Calculations on zirconium replacing hafnium next to silicon replacing hafnium in m-hafnium(IV) oxide with HSE06 yield a net spin moment (charge +1) of 1 μB, a net spin moment (charge 0) of 0 μB and a net spin moment (charge -1) of 1 μB.